{"compound": "HfZrTi2O8", "space_group": "Imm2", "method": "mBJ", "remark": "doubtful", "mean electron mass [m_e]": 1.11}
{"compound": "TiSiO4", "space_group": "F-43m", "system": "+1.2% shear strain between [110] and [001]", "method": "DFT-PBE", "remark": "doubtful", "mean electron mass [m_e]": 3.82}
{"compound": "Ga2Te5", "space_group": "I4/m", "method": "DFT-PBEsol", "mean electron mass [m_e]": 0.15}
{"compound": "SnPt2S2Te3Se", "system": "ultrathin sheet, uniaxially strained by +2.4% along a shortest lattice vector", "method": "vdW-DF-cx", "remark": "doubtful", "mean electron mass [m_e]": 1.03}
{"compound": "CsBa2PI2", "space_group": "P-6m2, hexagonal", "system": "[0001], [11-20] shear strain component = +1.12%", "method": "DFT (LDA)", "mean electron mass [m_e]": 0.37}
{"compound": "beta-silicon nitride", "method": "GFN1-xTB (tight binding)", "mean electron mass [m_e]": 1.25, "lab value": "Si3N4 (amorphous): electron mass = 0.5 m_e (film, approximate value)"}
{"compound": "ordered MoS1.5Te0.5", "space_group": "Imm2, orthorhombic", "system": "external pressure of 6 GPa", "method": "PBE+D3(BJ)", "remark": "doubtful: the gap is so narrow that the bands may be inverted", "mean electron mass [m_e]": 0.56}
{"compound": "rock-salt MgS", "space_group": "Fm-3m", "system": "+2% biaxial strain in the (001) plane", "method": "DFT (LDA)", "mean electron mass [m_e]": 0.35}
{"compound": "KNbS3", "space_group": "R3m, rhombohedral", "method": "DFT-PBE", "mean electron mass [m_e]": 0.43}
{"compound": "ordered W0.5Mo0.5O3", "space_group": "P21, monoclinic", "method": "WC", "remark": "doubtful", "mean electron mass [m_e]": 0.58}
{"compound": "ordered Ge0.25Si0.75", "space_group": "Cm, monoclinic", "system": "+2% uniaxial deformation along [001]", "method": "GFN1-xTB (tight binding)", "remark": "doubtful: the gap is so narrow that the bands may be inverted", "mean electron mass [m_e]": 0.35}
{"compound": "PbBr2 (lead bromide)", "space_group": "P42/mnm, tetragonal", "method": "DFT-PBEsol", "remark": "doubtful", "mean electron mass [m_e]": 0.30}
{"compound": "Ba3Ti2SnO9", "space_group": "Cmmm, orthorhombic", "system": "[010], [100] shear strain component = +2.25%", "method": "PBE+U", "remark": "doubtful", "mean electron mass [m_e]": 1.44}
{"compound": "wurtzite aluminum nitride", "method": "DFT-PBEsol", "mean electron mass [m_e]": 0.30}
{"compound": "ordered In0.5Al0.5N", "space_group": "P3m1, trigonal", "system": "at the lattice parameters of InGaN2", "method": "DFT-PBEsol", "mean electron mass [m_e]": 0.13}
{"compound": "Si2N2O", "space_group": "Cmc21", "system": "-2.4% uniaxial strain along [100]", "method": "GLLB-SC", "mean electron mass [m_e]": 0.48}
{"compound": "ordered W0.25Mo0.75STe", "space_group": "Pm, monoclinic", "system": "(001) biaxial strain, ε∥ = +3%, ε⊥ = 0", "method": "DFT-PBE", "mean electron mass [m_e]": 0.72}
{"compound": "ordered H2Mg0.5Zn0.5O2", "space_group": "C2/m, monoclinic", "method": "PBE+D3(BJ)", "mean electron mass [m_e]": 0.38}
{"compound": "YAlPAs", "space_group": "R3m, rhombohedral", "method": "DFT-PBE", "mean electron mass [m_e]": 0.59}
{"compound": "NaMgBi", "space_group": "P4/nmm, tetragonal", "method": "revTPSS", "remark": "doubtful: the gap is so narrow that the bands may be inverted", "mean electron mass [m_e]": 0.03}
{"compound": "CSi3O8", "space_group": "Cmmm, orthorhombic", "method": "DFT-PBEsol", "mean electron mass [m_e]": 0.54}
{"compound": "ordered MoS0.5SeTe0.5", "space_group": "P3m1, trigonal", "system": "(0001) biaxial strain, ε = +1.5%", "method": "DFT (LDA)", "remark": "doubtful: the gap is so narrow that the bands may be inverted", "mean electron mass [m_e]": 0.63}
{"compound": "In2GaP3", "space_group": "Imm2, orthorhombic", "system": "uniaxial strain ∥ [100]: +1.5%, transverse dimensions constant", "method": "GLLB-SC", "mean electron mass [m_e]": 0.11}
{"compound": "GaS (gallium(II) sulfide)", "space_group": "P63mc, hexagonal", "method": "r2SCAN+rVV10", "mean electron mass [m_e]": 0.48}
{"compound": "ordered Ba0.5Sr0.5ZrO3", "space_group": "P4/mmm, tetragonal", "method": "DFT-PBE", "mean electron mass [m_e]": 0.51}
{"compound": "Na4Br3Cl", "space_group": "Pm-3m", "system": "at 2 GPa", "method": "rev-vdW-DF2", "mean electron mass [m_e]": 0.32}
{"compound": "Cd2HgF6", "space_group": "Immm, orthorhombic", "system": "(100) biaxial strain, ε∥ = +2%, ε⊥ = 0", "method": "DFT (LDA)", "mean electron mass [m_e]": 0.34}
{"compound": "anatase (titanium dioxide)", "system": "(100) biaxial strain, ε = -1.6%", "method": "mBJ", "mean electron mass [m_e]": 0.83, "lab value": "unstrained TiO2 (anatase, I41/amd): electron mass = 1 m_e (approximate)"}
{"compound": "ScAlNb2O8", "space_group": "Cm, monoclinic", "system": "at the lattice parameters of LuAlNb2O8", "method": "DFT-r2SCAN", "mean electron mass [m_e]": 1.24}
{"compound": "ordered Hg0.5Zn0.5S", "space_group": "P63mc, hexagonal", "system": "external pressure of 1.5 GPa", "method": "DFT-r2SCAN", "mean electron mass [m_e]": 0.11}
{"compound": "Hf3ZrO8", "space_group": "Cmmm", "method": "DFT-PBEsol", "remark": "doubtful", "mean electron mass [m_e]": 0.88}
{"compound": "SrPbZr2O6", "space_group": "I-42m, tetragonal", "system": "(001) biaxial strain, ε∥ = +3%, ε⊥ = 0", "method": "DFT-PBE", "remark": "doubtful", "mean electron mass [m_e]": 0.50}